a single W adatom on Cu(111) with Bi in a quarter of its top layer; DFT (PBEsol) (remark: the same calculation in r2SCAN+rVV10 missed its lab check on metal adatoms; the adatom is metastable, as it's lower once it enters or rearranges the surface; functionals disagree on its spin; the added element's arrangement is assumed); energy of adsorption from the free atom (negative for stable adsorption) -4.415 eV
Cl substituting for Si at the coincidence interface of C54 TiSi2(001) with N-terminated TiN(111), one solute atom per 1.38 nm², matched at 7:19 surface cells, rotated by 4.2°, TiN strained by -3.1% and -3.6%, with a the shortest axis and c the longest; RPBE (remark: not checked against measurements; an idealized interface, with no sites tried inside the TiN; may depend strongly on the coverage); energy of the solute at its most stable segregation site minus that on a substitutional site in bulk TiSi2 -1.86 eV
elemental silicon, As_{Si}–Pt_{Si} center, N↑ − N↓ equivalent to 1 μB at q = 0 and 2 μB at q = -1; r2SCAN meta-GGA (remark: the spin is unsure; one charge would lose its carrier to a band; such values missed their lab check); luminescence band width at 0 K for capture of a hole by the defect with charge -1 0.07 eV
melt-quenched amorphous InGaZnO4 (quench rate 3 K/ps), O atom (bonded to 2 Ga and 1 Zn; 3.09 Å from the defect) at an O vacancy with one H 2.2 Å away (charge -1; as H on metal; the missing O was bonded to 2 Ga and 1 Zn; the metals nearest to the vacant site are Ga at 1.6 Å, Ga at 1.6 Å, Zn at 2.1 Å, Ga at 3.2 Å and Zn at 3.4 Å); HSE06 on r2SCAN geometries (remark: such values missed their lab check; a learned potential made the glass; metals trap two of the electrons, and in HSE06 such forms are almost never as stable as charge +1); C_Q(¹⁷O) 5.16 MHz
amorphous In-Ga-Zn oxide (In:Ga:Zn = 1:1:2), O atom (bonded to 1 Ga and 2 Zn; 3.16 Å from the defect) at an O vacancy holding one H (charge +1; as H on metal; the missing O was bonded to 1 Ga and 3 Zn; nearest metals Zn at 1.8 Å, Zn at 1.8 Å, Zn at 2.2 Å, Ga at 2.7 Å and Zn at 3.3 Å); HSE06 on r2SCAN geometries (remark: such values missed their lab check; a learned potential made the glass); C_Q(¹⁷O) 5.57 MHz
bare WC(0001), ending in W, ordered monolayer of the phosphonic acid C4H11O3P (R-PO(OH)2 → RPO3H* + ½ H2, R = butyl), grafting density 4.55 molecules/nm², 1 per simulation cell; optB88-vdW on rev-vdW-DF2 geometries (remark: not checked against measurements; noisy by about 0.05 eV); work function of the unfunctionalized surface 5.07 eV
Si-site-doped SiGe (F-43m) with 3.7×10²⁰ V atoms per cm³ (1.56% of that sublattice), chemically ordered alloy, periodic neutral impurities, r2SCAN lattice of the undoped host, spin-orbit coupling neglected; TASK on r2SCAN geometries (remark: the same calculation in HSE06 missed its lab check); free-hole optical mass m_opt 0.359 m0; unscreened Drude plasma energy 1.19 eV
anatase titanium(IV) oxide (space group I41/amd), point defect Cr_{Ti}, charge state +2, S = 1, approximately Cs symmetry; HSE06 hybrid DFT (remark: a lower, rearranged state exists; the ground state is unsure); summed spin population Σρ(Cr) 1.09 electrons; summed spin population Σρ(O) 0.92 electrons; summed spin population Σρ(Ti) -0.01 electrons
monoclinic HfO2 (space group P21/c), Al on Hf's site next to Ta on Hf's site, charge +1, spin 1/2, about C1 symmetry, nucleus: Hf with 7 O at 2.03 to 2.28 Å, 2.28 Å from the atom with the most spin; DD-PBE0 on HSE06 geometries (remark: a lower, rearranged state exists); spin-up minus spin-down electron count in the atom's Voronoi cell -0.011 electrons
tetragonal P42/nmc Hf0.5Zr0.5O2 with Y and P substituting 6.25% and 6.25% of the cations, respectively, zero stress, one Hf14Zr14Y2P2O64 special quasirandom structure (SQS); DFT (PBEsol) (remark: the same calculation in r2SCAN+rVV10 missed its lab check; the tetragonal cell is distorted, and is tetragonal only on average; linear only in small fields); ⟨ε^S⟩, static relative permittivity 36.3; smallest principal value of εr^S (static) 24.2; intermediate principal value of the clamped static dielectric tensor 39.7; largest principal static εr at constant strain 44.9
MoP (space group P-6m2), Ge on P's site; optB86b-vdW on r2SCAN geometries (remark: not checked against measurements); dissolution energy of Ge with elemental bulk Ge and P as reference states 1.24 eV
CH3CO* → CH3C* + O* on Rh(100); r2SCAN+rVV10//rev-vdW-DF2 (remark: the same calculation in rev-vdW-DF2 missed its lab check); forward activation barrier from the adsorbed reactant 1.02 eV
hydroxylated α-cristobalite SiO2(101) (single silanols, 4.9 OH/nm²), reaction Ga-O-H* + Ti(OMe)4 → Ga-O-Ti(OMe)3* + MeOH (next cycle's ligand exchange; following O-H* + GaMe3 → O-GaMe2* + CH4 and then O-GaMe2* + H2O → O-GaMe(OH)* + CH4 and then O-GaMe(OH)* + H2O → O-Ga(OH)2* + CH4; the grafted Ga is bonded to one O and one OH of the surface), computational cell spanning 1.63 nm^2; r2SCAN+rVV10 (remark: this method missed its lab check on barriers; other bonds change too; the reference surface relaxed to a lower form; the starting fragment isn't quite the equation's); reaction barrier with respect to the adsorbed initial state 0.44 eV; largest energy rise from any state to any later state along the reaction coordinate, including product desorption 1.55 eV
the reaction Mo(C6H6)(CO)3* → Mo(cyclo[CCHCHCHCHCH])(CO)3* + H* on Mo(110) precovered with 9.1 NH per nm², 1.75 nm² cell; r2SCAN+rVV10//rev-vdW-DF2 (remark: the same calculation in rev-vdW-DF2 missed its lab check on clean surfaces' barriers; the barrier may be too high, as the path starts above the reactants' lowest state; counts from the reactant's rearranged layer; the top may be too high, as its layer is in a higher form than the reactant's); apparent activation barrier, referenced to the gas-phase reactant -2.64 eV
cubic diamond (Fd-3m) with 0.781% substitution of C by Si (dopant density 1.4×10²¹ cm⁻³), periodically repeated neutral dopants, lattice constants fixed at the undoped r2SCAN values, no SOC; TASK on r2SCAN geometries (remark: not checked against measurements); scattering potential of the dopant for conduction electrons (product of cell volume and r.m.s. matrix element, wave vector change 0.88 Å⁻¹, 0.00 eV from the band edge) 22 eV Å³
4H-SiC (space group P63mc), Ge on Si's site next to a vacancy of C, on the hexagonal site of Si and the quasi-cubic site of C, net spin 1 μB at charge +1 and 0 μB at charge 0; r2SCAN + one-dimensional multiphonon theory with HSE06 coupling (remark: from an extrapolated curve; other routes probably dominate; such values missed their lab check badly, and real capture can be far faster); direct NMP electron capture cross section, 300 K, charge state +1 1.7e-16 cm²